Simulation summary

## Cd1 Mg1 Se3 Zn1 (space group P3m1, #156), neutral point defect Cd_{Zn} (site 2 of 2), 48-atom cell, from the pure elements
DFT-PBEsol results
formation energy: 0.10 eV

## Mg6CuGa2 (space group P-62m), neutral Mg vacancy (12-fold site), 27-atom cell, from the pure elements
DFT-r2SCAN results
formation energy: 1.06 eV

## dicobalt nitride (space group Pbcn, #60), neutral point defect V_{Co}, 24-atom cell, N-rich
PET-OMat-S (machine-learned potential) results
formation energy: 0.29 eV

## Co1 Ga4 Ru1 Sc3 (space group P3, #143), neutral point defect Co_{i}, 27-atom cell, from the pure elements
r2SCAN+rVV10 results
formation energy: 1.99 eV